At the HSE06 level, Si on As's site next to Zn on Ga's site in zinc-blende GaAs (F-43m) (charge -1, spin 1/2, about C3v symmetry, nucleus: Zn with 3 As at 2.43 Å and 1 Si at 2.55 Å, part of the defect, 2.55 Å from the atom with the most spin) (remark: the isotropic part lacks core polarization) shows a principal ⁶⁷Zn hyperfine value (smallest in size) of -8.20 MHz, a principal ⁶⁷Zn hyperfine value (middle in size) of -8.20 MHz and a principal ⁶⁷Zn hyperfine value (largest in size) of 23.7 MHz.